DFT results

trigonal HfVGeO$_6$ in P3m1, at p = 10 GPa; DFT-PBE; calculated bandgap 0.00 eV